{"compound": "Sr2Ca", "space_group": "I4/mmm", "method": "r2SCAN", "Sr atomic magnetic moment μ(Sr) [μB]": 0.07, "Ca atomic magnetic moment μ(Ca) [μB]": 0.07}
{"compound": "FePt6Cu", "space_group": "P4/mmm", "method": "r2SCAN", "Fe atomic magnetic moment μ(Fe) [μB]": 3.55}
{"compound": "rubidium plutonium oxide (Rb5PuO6)", "space_group": "C2/m, no. 12", "method": "r2SCAN", "Pu atomic magnetic moment μ(Pu) [μB]": 1.21}
{"compound": "Fe-Ni-Zn compound Fe2Ni5Zn", "space_group": "I4/mmm, no. 139", "method": "r2SCAN", "Fe atomic magnetic moment μ(Fe) [μB]": 2.96, "Zn atomic magnetic moment μ(Zn) [μB]": -0.04}
{"compound": "rubidium plutonium vanadium oxide (Rb2Pu3VO12)", "space_group": "C2/m, no. 12", "method": "r²SCAN+U", "V atomic magnetic moment μ(V) [μB]": 0.12}
{"compound": "Y-Sc-In compound Y3Sc3In2", "space_group": "Pmmm, no. 47", "method": "r2SCAN", "In atomic magnetic moment μ(In) [μB]": -0.08}
{"compound": "V-Mo-Cr compound V2Mo2Cr", "space_group": "Cmcm, no. 63", "method": "r2SCAN", "Cr atomic magnetic moment μ(Cr) [μB]": 1.59}
{"compound": "Nb-Co-Ni compound NbCoNi6", "space_group": "C2/m, no. 12", "method": "r2SCAN", "Nb atomic magnetic moment μ(Nb) [μB]": -0.04, "Co atomic magnetic moment μ(Co) [μB]": 2.15}